DFT results

Crystal  Case  Functional  Remark  Result
amorphous In-Zn oxide (In:Zn = 2:1)  O atom (bonded to 1 In and 2 Zn; 2.89 Å from the defect) at an O vacancy holding one H (charge +1; as H on metal; the missing O was bonded to 3 In and 1 Zn; nearest metals In at 2.1 Å, Zn at 2.4 Å, In at 2.6 Å, In at 2.7 Å and In at 3.0 Å)  LAK on r2SCAN geometries  such values missed their lab check; a learned potential made the glass; includes a lasting rearrangement of the glass  ¹⁷O C_Q 2.07 MHz
amorphous InGaZnO4 quenched at 3 K/ps  O atom (bonded to 1 In, 1 Ga and 1 Zn; 2.51 Å from the defect) at an O vacancy holding two H (charge +2; as one H on metal and a hydroxyl; the missing O was bonded to 2 In and 2 Zn; nearest metals In at 2.1 Å, In at 2.1 Å, Zn at 2.2 Å, Zn at 2.5 Å and Ga at 3.4 Å)  r²SCAN  such values missed their lab check; a learned potential made the glass  ¹⁷O C_Q 4.47 MHz; electric-field-gradient (EFG) asymmetry η 0.19